Calculated properties

We ran DFT-r2SCAN on Heusler Pd2TiAl in Fm-3m and found that its bulk elastic modulus is 172 GPa. When a H interstitial (H_i) in trigonal Hg2HfSe2 in P-3m1 is calculated with r2SCAN+rVV10, the change in total magnetization of the cell upon insertion of one H atom is 0.00 μ_B. When orthorhombic Ca9CdO10 in Cmmm is calculated with DFT-HSE06, the calculated energy band gap is 3.80 eV. When Zn2SiO4 in I-42d is calculated with G0W0 from r2SCAN (with r2SCAN's spin-orbit coupling added), the calculated lowest direct G₀W₀ quasiparticle gap including SOC is 5.82 eV and the lowest direct bandgap relative to the fundamental bandgap (one-shot GW with spin-orbit interaction) is 0.10 eV. We ran DFT-r2SCAN on hexagonal ScH2Br in P-6m2 and found that its modulus of rigidity is 18 GPa and its Young's modulus of elasticity is 45 GPa. We ran r2SCAN+D4 on trigonal TaWSe4 in P3m1 and found that its bulk elastic modulus is 45 GPa. When CaCeHfPN5 in Fmmm is calculated with DFT-HSE06, the calculated energy band gap is 1.82 eV. When Y3IrSn2 in Pnma is calculated with DFT-r2SCAN, the total magnetic moment per atom is 0.03 μ_B/atom.